* RuFeIr4 (space group Pmmm), (110)-oriented surface, 6.5 Å film: HSE06 hybrid DFT total magnetic moment per atom 0.6 Bohr magnetons per atom
* Al, (0001)-oriented slab, about 14 Å thick, with Ti for the outermost Al: rMS-RPBEl total magnetic moment per atom 0.4 Bohr magnetons per atom